Crystal, Space group, Case, Method, Result
Zr3CN2, #71, "(001) surface plane, slab thickness = 9.8 Å", DFT (PBEsol), mean NN distance 2.218 Å; slab thickness between the outermost nuclei 7.913 Å; min. internuclear distance 2.170 Å
PdTe2, P-3m1, "(10-10) surface, 7.1 Å film", DFT (PBE), mean NN distance 2.677 Å; slab thickness between the outermost nuclei 5.526 Å; min. internuclear distance 2.675 Å
mohite (dicopper tin trisulfide), -, "(010) surface plane, slab thickness = 17.4 Å", DFT (PBE), mean NN distance 2.318 Å; slab thickness between the outermost nuclei 15.80 Å; min. internuclear distance 2.220 Å
CuSnO2, #99, "two-dimensional (2D) nanosheet, N = 3 layers", PBE+D3(BJ), mean NN distance 2.025 Å; separation of the outermost nuclei along the surface normal 10.21 Å; average layer-to-layer distance 4.329 Å